First-principles data

DFT (r2SCAN) gives N substituting for O next to an O-site vacancy in cuprite Cu2O (in the q = -1 charge state) (remark: such values missed their lab check, which had only other elements) an initial-state Cu 2p BE shift vs. pristine bulk (one atom, 4.7 Å from defect center) of -0.33 eV.